| Compound | Space group | System | Theory | Remark | Result |
|---|---|---|---|---|---|
| TaSbO$_5$ | Pm, monoclinic | neutral hydrogen interstitial ($\mathrm{H_{i}}$), supercell of 28 atoms | LDA | - | total spin moment per cell 1 μ_B; largest on-site spin moment 0.343 μ_B |
| tin(IV) fluoride | I4/mmm, tetragonal | substitutional oxygen impurity at the fluorine site (OF) (1-fold site), biaxial ε$_∥$ = +0.8% on (001), 25% O | r2SCAN+D3(BJ) | - | total spin moment per cell 1 μ_B |
| NbSeSBr2 | C2/m | antimony at the sulfur position, 1 out of 6 | GGA-PBE | - | total spin moment per cell 0.999 μ_B; largest on-site spin moment 0.300 μ_B |
| Ga2CS | R3m | neutral Ga vacancy (4-fold site), 28-atom cell | rVV10 | doubtful: the moment doesn't fit the electron count, so bands are partly filled on this k-mesh | total spin moment per cell 0.816 μ_B; largest on-site spin moment 0.354 μ_B |